Simulation summary

Calculations on gaseous F2 (10 Pa in 100 Pa of N2) with unimolecular rate theory on ωB97M(2)//PBE0-D3(BJ) (remark: the same calculation in ωB97M-V missed its lab check on main-group rates) yield a log10 of an upper bound on the total one-step unimolecular decomposition rate in s⁻¹ at 100 °C of -13.1, a log10 of an upper bound on the total one-step unimolecular decomposition rate in s⁻¹ at 200 °C of -8.9, a log10 of an upper bound on the total one-step unimolecular decomposition rate in s⁻¹ at 300 °C of -6.2, a log10 of an upper bound on the total one-step unimolecular decomposition rate in s⁻¹ at 400 °C of -4.2 and a temperature at which the upper bound on the total single-step unimolecular decomposition rate constant reaches 0.01 s⁻¹ of 575 °C.